Computed values

Within DFT (PBE), SnSi2 (I-4m2) (remark: without LO-TO splitting) is found to have a top zone-centre optical mode of 427 cm^-1.
Within GLLB-SC, strontium zirconate (P4mm) is found to have a computed lowest direct bandgap of 6.679 eV.